Calculated properties

G0W0 with spin-orbit coupling gives K2SnTe2 (space group Cmc21) a calculated energy gap of 2.07 eV.